Computed values

At the DFT-r2SCAN level, Ca5InSn4 (P4/mmm) shows a Ca 3d projected DOS at the Fermi level (states/eV per Ca atom) of 0.23, an In 5s projected DOS at the Fermi level (states/eV per In atom) of 0.050, an In 5p projected DOS at the Fermi level (states/eV per In atom) of 0.51, a Sn 5s projected DOS at the Fermi level (states/eV per Sn atom) of 0.053 and a Sn 5p projected DOS at the Fermi level (states/eV per Sn atom) of 0.40. At the DFT-r2SCAN level, Ba3PdIn3 (No. 12) shows a Ba 5d projected DOS at the Fermi level (states/eV per Ba atom) of 0.62, a Pd 4d projected DOS at the Fermi level (states/eV per Pd atom) of 0.24, an In 5s projected DOS at the Fermi level (states/eV per In atom) of 0.042 and an In 5p projected DOS at the Fermi level (states/eV per In atom) of 0.87. At the DFT-r2SCAN level, ZrZn2Ge2 (Cmcm) shows a Zr 4d projected DOS at the Fermi level (states/eV per Zr atom) of 0.46, a Zn 3d projected DOS at the Fermi level (states/eV per Zn atom) of 0.011, a Ge 4s projected DOS at the Fermi level (states/eV per Ge atom) of 0.051 and a Ge 4p projected DOS at the Fermi level (states/eV per Ge atom) of 0.23. At the DFT-r2SCAN level, LaNi4P12 (No. 204) shows a La 5d projected DOS at the Fermi level (states/eV per La atom) of 1.02, a La 4f projected DOS at the Fermi level (states/eV per La atom) of 0.17, a Ni 3d projected DOS at the Fermi level (states/eV per Ni atom) of 0.76 and a P 3p projected DOS at the Fermi level (states/eV per P atom) of 0.31. At the DFT-r2SCAN level, Ta12W (R-3m) shows a Ta 5d projected DOS at the Fermi level (states/eV per Ta atom) of 0.49 and a W 5d projected DOS at the Fermi level (states/eV per W atom) of 0.33. At the DFT-r2SCAN level, TiPd12Sb3 (P4/mmm) shows a Ti 3d projected DOS at the Fermi level (states/eV per Ti atom) of 1.01, a Pd 4d projected DOS at the Fermi level (states/eV per Pd atom) of 0.46, a Sb 5s projected DOS at the Fermi level (states/eV per Sb atom) of 0.054 and a Sb 5p projected DOS at the Fermi level (states/eV per Sb atom) of 0.95. At the DFT-r2SCAN level, Ti4CuAlC2 (No. 187) shows a Ti 3d projected DOS at the Fermi level (states/eV per Ti atom) of 0.77, a Cu 3d projected DOS at the Fermi level (states/eV per Cu atom) of 0.14, an Al 3p projected DOS at the Fermi level (states/eV per Al atom) of 0.16 and a C 2p projected DOS at the Fermi level (states/eV per C atom) of 0.063. According to DFT-r2SCAN, Pd4ZnAl (Pnma) has a Pd 4d projected DOS at the Fermi level (states/eV per Pd atom) of 0.26, a Zn 3d projected DOS at the Fermi level (states/eV per Zn atom) of 0.009 and an Al 3p projected DOS at the Fermi level (states/eV per Al atom) of 0.32. According to r2SCAN+U, K2Fe4Cm2O11 (No. 65) has a Fe 3d projected DOS at the Fermi level (states/eV per Fe atom) of 0.097, a Cm-6d N(E_F) in states per eV per Cm atom of 0.012, a Cm-5f N(E_F) in states per eV per Cm atom of 0.26 and an O 2p projected DOS at the Fermi level (states/eV per O atom) of 0.16. At the DFT-r2SCAN level, Ag7Au (No. 225) shows an Ag 4d projected DOS at the Fermi level (states/eV per Ag atom) of 0.035 and an Au 5d projected DOS at the Fermi level (states/eV per Au atom) of 0.079. According to DFT-r2SCAN, Sc2NS (No. 194) has a Sc 3d projected DOS at the Fermi level (states/eV per Sc atom) of 0.74, a N 2p projected DOS at the Fermi level (states/eV per N atom) of 0.047 and a S 3p projected DOS at the Fermi level (states/eV per S atom) of 0.056. According to DFT-r2SCAN, Ca5La (No. 123) has a Ca 3d projected DOS at the Fermi level (states/eV per Ca atom) of 0.66, a La 5d projected DOS at the Fermi level (states/eV per La atom) of 1.27 and a La 4f projected DOS at the Fermi level (states/eV per La atom) of 0.12.